| crystal | space group | case | functional | result |
|---|---|---|---|---|
| Nb5Ge | Cmmm | species: B C S | r2SCAN | energy given off on taking up solid B 1.93 eV per B atom; mass that the first step takes up as B 4.0 %; energy given off on taking up solid C 1.77 eV per C atom; mass that the first step takes up as C 3.4 %; energy given off on taking up solid S 2.48 eV per S atom; mass that the first step takes up as S 2.6 % |
| orthorhombic La3Ni2Cu3 | No. 63 | species: B N2 | r2SCAN | energy given off on taking up solid B 0.94 eV per B atom; mass that the first step takes up as B 0.6 %; energy given off on taking up N2 5.67 eV per molecule; mass that the first step takes up as N2 1.2 % |